crystal	space group	method	result
S4SbY6	Cmcm, No. 63	r²SCAN	mean Y Bader volume 17.3 Å³; mean Sb Bader volume 42.5 Å³; mean S Bader volume 27.1 Å³
Br6CrK3	P21/c, No. 14	r²SCAN+U+rVV10	mean K Bader volume 21.7 Å³; mean Cr Bader volume 10.2 Å³; mean Br Bader volume 39.9 Å³
F5SbSn	Cc, No. 9	r²SCAN	mean Sn Bader volume 23.9 Å³; mean Sb Bader volume 18.6 Å³; mean F Bader volume 15.3 Å³
Ta3VMo2	P4/mmm	r²SCAN	mean Ta Bader volume 16.7 Å³; mean V Bader volume 13.2 Å³; mean Mo Bader volume 17.9 Å³
O11Se2V2	C2/c, No. 15	r²SCAN	mean V Bader volume 6.7 Å³; mean Se Bader volume 8.2 Å³; mean O Bader volume 14.8 Å³
C16H6O10V2	I4122, No. 98	r²SCAN+rVV10	mean V Bader volume 7.1 Å³; mean H Bader volume 6.3 Å³; mean C Bader volume 9.4 Å³; mean O Bader volume 15.4 Å³
BaCa2Ga2Al2	R-3m	r²SCAN	mean Ba Bader volume 31.2 Å³; mean Ca Bader volume 16.5 Å³; mean Ga Bader volume 38.5 Å³; mean Al Bader volume 24.7 Å³
Zr3C2Bi	P63/mmc	r²SCAN	mean Zr Bader volume 13.4 Å³; mean C Bader volume 15.3 Å³; mean Bi Bader volume 30.3 Å³
Cu6Li7O12	P-1, No. 2	r²SCAN	mean Li Bader volume 3.0 Å³; mean Cu Bader volume 10.2 Å³; mean O Bader volume 14.3 Å³
Co3Er2Si5	C2/c, No. 15	r²SCAN	mean Er Bader volume 14.2 Å³; mean Co Bader volume 13.9 Å³; mean Si Bader volume 14.7 Å³
PSb6Ti10	P-31m, No. 162	r²SCAN	mean Ti Bader volume 12.0 Å³; mean Sb Bader volume 27.7 Å³; mean P Bader volume 21.5 Å³
IrNi2S4	Imma, No. 74	r²SCAN	mean Ni Bader volume 11.2 Å³; mean Ir Bader volume 14.9 Å³; mean S Bader volume 18.3 Å³